compound & system & method & remark & log10 of the uptake rate on Cu(111) over that on SiOCH (150 °C) & log10 of the uptake rate on Cu(111) over that on SiOCH (250 °C) & log10 of the uptake rate on Cu(111) over that on SiOCH (350 °C) \\
\hline
bare Cu(111) versus methylated amorphous SiO2 (a model of SiOCH), with 2.8 Si-CH3 and 1.4 OH per nm² & initial uptake of (1,3-cyclohexadiene)(methylcyclopentadienyl)iridium with no inhibitor, precursor at 10 Pa & transition-state theory on r2SCAN+rVV10 (no better than guessing on published processes) & this method missed its lab check on sticking probabilities; first steps on ideal surfaces, not a film's selectivity; one patch of a glass that a learned potential made; the slab may have a lower form; this approach missed its lab check on selectivity & 10.3 & 8.8 & 6.6 \\